Crystal; Symmetry; Case; Method; Remark; Result
H at an interstitial site in amorphous In-W oxide (In:W = 14:1 at. ratio); -; number of atoms: 156, sample index: 2, Fermi level: CBM, reference: ½H₂; HSE06; "a learned potential made the glass; not checked against measurements"; "formation energy at the most stable site (charge +1) -1.12 eV; formation energy at the most stable site (charge -1, counting only the hydride at -1) 0.63 eV"
bare Ir(111) surface; -; "band of the antisymmetric C-H stretch of CH2 bonded to C and Zn (mixed with the antisymmetric C-H stretch of CH3 bonded to C; one mode per cell) at the reacting site after the step ZnEt2 → ZnEt* + Et*, in-plane cell area of 1.0 nm²"; r²SCAN+rVV10; "such values missed their lab check in r2SCAN+rVV10; noisy force constants; the product may have lower forms"; "harmonic wavenumber 3078 cm-1; anharmonic wavenumber (Morse estimate) 2946 cm-1; harmonic wavenumber with D in place of H 2279 cm-1"
InAs (F-43m) with Tl on 1.56% of the In sites (2.8×10²⁰ cm⁻³); -; periodic array of neutral dopants, at the undoped r2SCAN+rVV10 lattice, no spin-orbit coupling; LAK on r²SCAN geometries; not checked against measurements; "band velocity relative to the undoped band's (corrected for the array's band folding, conduction band, at the level that one electron per dopant would reach) 0.98; spectral weight kept by the unfolded band (conduction band, at the level that one electron per dopant would reach) 97 %; share of the band on Tl (conduction band, at the level that one electron per dopant would reach) 6.5 %; share of the band on the replaced atom before doping (conduction band, at the level that one electron per dopant would reach) 0.9 %"
unsupported 6-cation-layer ZrO₂ (101) slab cleaved from the tetragonal P42/nmc phase; -; indexed on a 3.6 × 3.6 × 5.2 Å cell, with 2 H2O taken up on each face, doped with 2 La for Zr and 1 O vacancy per 45 Å² cell, dopants in the outermost cation layer; PBEsol on r²SCAN+rVV10 geometries; "not checked against measurements; includes a lasting rearrangement of the host"; solution energy (taking up hexagonal La2O3 and giving off monoclinic ZrO2) -0.703 eV per La
isolated In adatom on clean β-Si₃N₄(0001); -; -; r²SCAN+rVV10; "this method missed its lab check on barriers; the adatom is metastable, as it's lower once it enters or rearranges the surface; the surface is metastable, as it has a lower form"; hopping diffusion barrier in the easiest direction 0.485 eV
TiSi₂; Cmcm; Co_Ti; r2SCAN; -; "Bader charge of Co -0.52 e; magnetic moment of Co 0 μB; relaxation volume -2.5 Å³; shortest Co-Si distance 2.22 Å"
In-Zn-O in the amorphous phase (In:Zn at. ratio 1:1); -; "O atom (bonded to 1 In and 2 Zn; 2.02 Å from the defect) at interstitial H (charge -1; as a hydroxyl; nearest metals Zn at 2.4 Å, Zn at 2.5 Å, Zn at 2.6 Å, Zn at 2.8 Å and In at 3.3 Å)"; HSE06 on r²SCAN geometries; "such values missed their lab check; a learned potential made the glass; it may ionize in a larger cell; metals trap two of the electrons, and in HSE06 such forms are almost never as stable as charge +1"; quadrupole coupling C_Q of ¹⁷O 4.14 MHz
C; Fd-3m; As on C's site next to interstitial C, charge +2, C1 but nearly Cs symmetry, local vibrational mode: the 2nd highest of 3 found about its light atoms; r2SCAN; -; "share of the mode's kinetic energy (on the defect's C) 0.47; share of the mode's kinetic energy (on a C 1.35 Å from the defect's C) 0.29; share of the mode's kinetic energy (on a C 1.40 Å from the defect's C) 0.13; share of the mode's kinetic energy (on a C 1.30 Å from the defect's C) 0.08; angle of the motion from a ⟨111⟩ direction (for the defect's C) 13 degrees"
amorphous Ga₂O₃; -; "Ga atom (bonded to 5 O; 3.56 Å from the defect) at an O vacancy (charge +2; the missing O was bonded to 3 Ga; nearest metals Ga at 1.7 Å, Ga at 2.1 Å, Ga at 2.8 Å, Ga at 3.1 Å and Ga at 3.6 Å)"; LAK on r²SCAN geometries; "such values missed their lab check; a learned potential made the glass; includes a lasting rearrangement of the glass"; quadrupole coupling C_Q of ⁷¹Ga -21.5 MHz
ordered Hf₀.₅Zr₀.₅O₂; Pc; Y_Zr–F_O pair, polar orthorhombic phase, Hf and Zr in alternate (001) planes, charge -2, on the O site with 2 Zr at 2.04 to 2.16 Å and 1 Hf at 2.13 Å, atom: Zr with 6 O at 2.10 to 2.42 Å and 1 F at 2.32 Å, 2.3 Å from the defect; r²SCAN ΔSCF; such values missed their lab check, which had only other elements; "core-level Zr 3d binding-energy shift (relative to the perfect crystal) -2.09 eV; initial-state part of the Zr 3d shift (relative to the perfect crystal) -1.07 eV; final-state (screening) part of the Zr 3d shift (relative to the perfect crystal) -1.02 eV"
solid Cu(C5H2F7N2)2 (C5H2F7N2 has SMILES N=C(C(F)=C([NH-])C(F)(F)F)C(F)(F)F); -; molecular crystal, SG P1̄, 4 f.u./primitive cell; rev-vdW-DF2; "this method missed its lab check on differences between like compounds; melting and decomposition are ignored; this method overstates metal-organics' vapor pressures, on average over tenfold; this functional's sublimation energies depend on the pseudopotentials"; "log10 of the vapor pressure in Pa (25 °C) -2.2; log10 of the vapor pressure in Pa (50 °C) -0.7; log10 of the vapor pressure in Pa (100 °C) 1.8; log10 of the vapor pressure in Pa (150 °C) 3.6; sublimation temperature at a vapor pressure of 1 Torr 382 K"
initially bare tetragonal SrTiO3(001), TiO2-ended, after adsorbing 14.9 HCl per nm²; -; 1.21 nm² cell; r²SCAN+rVV10; "a rebuilt layer, which a real surface needn't reach; from a provisional projection"; "mean ICOHP of the intact back bonds to O before the modification (lifted surface Sr bonded to 1 Cl of the added atoms) -0.58 eV; mean ICOHP of the intact back bonds to O after the modification (lifted surface Sr bonded to 1 Cl of the added atoms) -0.76 eV"
product complex of the gas-phase reaction Zr(N(CH3)2)4 + C6H5OH → Zr(OC6H5)(N(CH3)2)3 + HN(CH3)2; -; "singlet; second reactant: a molecular model of a phenolic hydroxyl; surface modeled: an oxidised carbon mask, or a resist"; ωB97M-V//ωB97X-D3(BJ); not checked against measurements; enthalpy at 298 K relative to the separated reactants -154.8 kJ/mol
gaseous Zr(OMe)4(OMe2); -; name: (dimethyl ether)tetramethoxozirconium; ωB97X-D3(BJ); -; zero-point energy 6.767 eV
aqueous cleavage of the Si-O bond of Si(OSiH3)2(O⁻)-OSiH3 (a cluster model of SiO2 in an alkali) by HF2⁻; -; 3 extra explicit H2O, [etchant] = 1 M, associative pathway; LC-ωPBE-D3(BJ)/SMD//B3LYP-D4; "this method missed its lab check; continuum solvation is poor at so high a charge"; "Gibbs energy of the reactant complex relative to the separated reactants (25 °C) -0.6 kJ/mol; Gibbs energy of the first transition state relative to the separated reactants (Si-F forms, 25 °C) 22.1 kJ/mol; Gibbs energy of the intermediate relative to the separated reactants (adduct, 25 °C) -1.0 kJ/mol; Gibbs energy of the second transition state relative to the separated reactants (Si-O breaks, 25 °C) 51.9 kJ/mol; Gibbs energy of the product complex relative to the separated reactants (25 °C) 11.7 kJ/mol"
reaction Ru(chd)(CO)3* → Ru(CO)3* + chd* on Al-terminated RuAl(100) precovered with 14.9 Al per nm²; -; 1.61 nm² cell, chd: 1,3-cyclohexadiene; rev-vdW-DF2; "the layer is metastable; DFT didn't follow the whole path"; "Ru-C distance in the transition state (breaking bond) 2.14 Å; magnitude of the transition state's imaginary frequency (rigid slab) 29 cm-1; net Bader charge on the adsorbate in the transition state -4.89 e; zero-point correction to the forward barrier -0.07 eV"
Al₇BN₈; Cm; Gd_B, ordered alloy, chemical potentials referenced to the elemental phases; r²SCAN with HSE06 band edges; "not converged with the cell's size; the guest's 4f shell is frozen; not checked against measurements"; "formation energy with Fermi level in mid gap -1.80 eV; most stable charge with Fermi level in mid gap 0.00 e"
Cd-doped AlP (F-43m, 6.25% of Al sites substituted, 1.5×10²¹ cm⁻³); -; periodic charge-neutral doping, pristine r2SCAN lattice constants, SOC not included; TASK on r²SCAN geometries; not checked against measurements; number of free holes per dopant 1
gaseous CdMe2; -; name: dimethylcadmium; binary-encounter-Bethe (BEB) theory on G0W0 levels//ωB97X-D3(BJ); not checked against measurements; "total electron-impact ionization cross section at 70 eV 11.6 Å²; total electron-impact ionization cross section at 100 eV 11.3 Å²; total electron-impact ionization cross section at 200 eV 9.16 Å²; total electron-impact ionization cross section at 500 eV 5.53 Å²; total electron-impact ionization cross section at 1000 eV 3.40 Å²"
reactant complex (RC) of the protolysis MoF₅(g) + HCOOH(g) → Mo(HCOO)F₄(g) + HF(g); -; doublet state; PBE0-D3(BJ)//ωB97X-D3(BJ); not checked against measurements; enthalpy at 298 K relative to the separated reactants -109.3 kJ/mol
zinc- and zirconium-codoped wurtzite Al₀.₇₅Sc₀.₂₅N, with 8.33% and 8.33% of cation sites occupied, respectively; -; zero stress, one Al₂₈Sc₁₂Zr₄Zn₄N₄₈ SQS supercell, best unconstrained minimum-energy path found for switching 48 f.u.; r2SCAN; not checked against measurements; switching barrier 69.3 meV per formula unit
4H-SiC; P6₃mc; Ti_Si–P_C pair, on the quasi-cubic site of C and the quasi-cubic site of Si, net spin 0 μB at charge +1 and 1 μB at charge 0; HSE06; such values missed their lab check; "relaxation energy (charge +1, from the geometry of charge 0) 0.38 eV; Huang Rhys factor (charge +1, from the geometry of charge 0) 5.7; effective phonon energy (charge +1, along the +1/0 configuration coordinate) 59 meV; relaxation energy (charge 0, from the geometry of charge +1) 0.38 eV; Huang Rhys factor (charge 0, from the geometry of charge +1) 5.8; effective phonon energy (charge 0, along the +1/0 configuration coordinate) 58 meV"
MoSi2; I4/mmm; Hf on Si's site; r2SCAN; -; "Bader charge of Hf 1.43 e; magnetic moment of Hf 0 μB; relaxation volume 11.2 Å³; shortest Hf-Mo distance 2.67 Å; shortest Hf-Si distance 2.68 Å"
amorphous In-Ga-Zn-O (In:Ga:Zn = 2:3:1); -; "O atom (bonded to 1 In, 1 Ga and 1 Zn; 2.67 Å from the defect) at an O vacancy holding one H (charge +1; as H on metal; the missing O was bonded to 1 In, 2 Ga and 1 Zn; nearest metals Ga at 1.8 Å, Zn at 2.2 Å, In at 2.4 Å, Ga at 3.1 Å and Zn at 3.5 Å)"; LAK on r²SCAN geometries; "such values missed their lab check; a learned potential made the glass; includes a lasting rearrangement of the glass"; quadrupole coupling C_Q of ¹⁷O 4.94 MHz
interstitial sodium near the interface between amorphous Al₂O₃ and the underlying amorphous InGaZnO₄; -; 1.6 Å into the amorphous InGaZnO4 from interface 1, bonded to 4 O at charge +1; r2SCAN; "one site in one model; shallow levels aren't counted"; stable charge across the gap of amorphous InGaZnO4 1 e
an intermediate of the gas-phase ligand exchange Co(Me-amd)2 + AlH3 → CoH(Me-amd) + AlH2(Me-amd); -; "quartet, with both the old and the new bonds; Me-amd: N,N'-dimethylacetamidinate"; ωB97X-D3(BJ); -; net spin population on the first reactant's atoms 2.87
monoclinic ZrO2; P21/c; Cl on O's site next to Sc on Zr's site, charge +1, spin 1/2, on the O site with 3 Zr at a mean 2.09 Å, about C1 symmetry, nucleus: Zr with 7 O at 2.04 to 2.27 Å, 2.18 Å from the atom with the most spin; DD-PBE0 on HSE06 geometries; "this charge is never the stable one; the isotropic part is numerically unsure by about 3 MHz; the isotropic part lacks core polarization"; isotropic ⁹¹Zr hyperfine coupling a 8.12 MHz
Ir interstitial in a-HfAl₂O₅; -; in the 0 charge state, mean over the most stable site of each cell; r²SCAN+rVV10 on r²SCAN geometries; "not checked against measurements; a learned potential made the glass; the glass settled further in some cells"; "solution energy (against bulk Ir) 3.78 eV; solution energy (against a free Ir atom) -3.80 eV"
amorphous In-Ga-Zn-O (In:Ga:Zn = 3:2:1); -; interstitial H (charge +1); r2SCAN; "not checked against measurements; a learned potential made the glass; without the cell's charged background, about 0.2 eV higher per unit of positive charge; with the core hole its sign may differ; some sites include a lasting rearrangement of the glass"; "initial-state O 1s binding-energy shift (averaged over the O other than a hydroxyl's within 4 Å of the defect, relative to the same atoms without it, mean over 32 sites) 0.11 eV; initial-state O 1s binding-energy shift (averaged over the O other than a hydroxyl's within 4 Å of the defect, relative to the same atoms without it, lowest of 32 sites) -0.10 eV; initial-state O 1s binding-energy shift (averaged over the O other than a hydroxyl's within 4 Å of the defect, relative to the same atoms without it, highest of 32 sites) 0.19 eV"
TiN(111), with a full layer of F in the places of the next N; -; recoil ejection of N from the surface, N atom 2.45 Å below the topmost atom, with 6 N-Ti bonds to the surface, 17.59 eV recoil along the outward surface normal, 0.93 nm² cell, 0 K, single trajectory; r²SCAN molecular dynamics; -; "magnetic moment within the N's atomic spheres (at 3.53 fs) 0.00 μB; magnetic moment within the N's atomic spheres (at 7.41 fs) 0.00 μB; magnetic moment within the N's atomic spheres (at 11.01 fs) 0.00 μB; magnetic moment within the N's atomic spheres (at 15.86 fs) 0.00 μB; magnetic moment within the N's atomic spheres (at 21.78 fs) 0.75 μB; magnetic moment within the N's atomic spheres (at 27.89 fs) 1.21 μB"
Mo-site Al paired with a neighbouring S vacancy in free-standing ML 2H-MoS₂; -; -; HSE06; not checked against measurements; binding energy (positive if they attract) (between neutral defects) 1.45 eV
germanium (100)-(2×1) surface passivated with one OH and one H per dimer, OH groups in a line on one side of the dimer row; -; reaction O-H* + SiCl4 → O-SiCl3* + HCl (first ligand exchange), A = 1.28 nm² per surface cell; transition-state theory on ωB97M-V//r²SCAN+rVV10; r2SCAN+rVV10 missed its lab check on barriers; "log10 of the rate of crossing the barrier in s⁻¹ (from the gas at 1 Torr, per free site, 100 °C) 3.6; log10 of the rate of crossing the barrier in s⁻¹ (from the gas at 1 Torr, per free site, 200 °C) 3.0; log10 of the rate of crossing the barrier in s⁻¹ (from the gas at 1 Torr, per free site, 300 °C) 2.7; log10 of the rate of crossing the barrier in s⁻¹ (from the gas at 1 Torr, per free site, 400 °C) 2.5; log10 of the rate constant of crossing the barrier in s⁻¹ (from the adsorbed state, 100 °C) 8.7; log10 of the rate constant of crossing the barrier in s⁻¹ (from the adsorbed state, 200 °C) 9.7"